Computed values

formula	space group	system	method	remark	Si-29 contact hyperfine constant [MHz]	anisotropic ²⁹Si hyperfine constant b (A∥ = a + 2b) [MHz]
alpha-quartz O2Si	-	interstitial F atom, charge 0, spin 1/2, about C1 symmetry, nucleus: Si with 1 F at 1.62 Å and 4 O at 1.62 to 2.04 Å, 2.04 Å from the atom with the most spin	PBEsol on HSE06 geometries	the isotropic part lacks core polarization	11.6	-0.55
4H-CSi	-	complex formed by O replacing C and O replacing C, 4H polytype, charge -1, spin 1/2, on the hexagonal site of C and the hexagonal site of C, about C1 symmetry, nucleus: Si with 3 C at 1.94 to 1.98 Å and 1 Si at 2.35 Å, 2.9 Å from the atom with the most spin	DD-PBE0 on HSE06 geometries	the isotropic part lacks core polarization	-10.3	-7.50
diamond cubic Si	Fd-3m	Sb on Si's site next to interstitial C, charge +2, spin 1/2, about Cs symmetry, nucleus: Si with 1 C at 1.82 Å, 2 Si at 2.33 Å and 1 Sb at 2.68 Å, 1.82 Å from the atom with the most spin	PBEsol on HSE06 geometries	another electronic state than HSE06's; the isotropic part lacks core polarization	8.01	0.54
beta-N4Si3	-	complex formed by B replacing Si and C replacing N, charge -1, spin 1/2, on the N site with 3 Si at a mean 1.73 Å, about Cs symmetry, nucleus: Si with 3 N at 1.74 to 1.76 Å and 1 C at 1.82 Å, 1.82 Å from the atom with the most spin, mean of 2 alike	DD-PBE0 on HSE06 geometries	the isotropic part lacks core polarization	42.9	-2.07
zinc-blende SiGe	F-43m	P on Ge's site next to a vacancy of Si, an ordered alloy, charge -2, spin 1/2, about Cs symmetry, nucleus: Si with 4 Ge at 2.40 to 2.41 Å, 6.22 Å from the atom with the most spin, mean of 2 alike	PBEsol on HSE06 geometries	the isotropic part lacks core polarization	-8.09	-0.82
Si2N2O	Cmc21	vacancy of N next to interstitial H, charge +1, spin 1/2, about C1 symmetry, nucleus: Si with 1 O at 1.66 Å and 3 N at 1.71 to 1.72 Å, 3.1 Å from the atom with the most spin	hybrid DFT (HSE06)	this charge is never the stable one; the isotropic part lacks core polarization	-15.3	-1.46
tetragonal HfO4Si	I4_1/amd, No. 141	Si-on-Hf antisite, charge +2, spin 1, about C1 symmetry, nucleus: Si with 4 O at 1.60 to 1.72 Å, 1.72 Å from the atom with the most spin	r²SCAN on HSE06 geometries	a lower, rearranged state exists; the isotropic part lacks core polarization	15.3	-0.39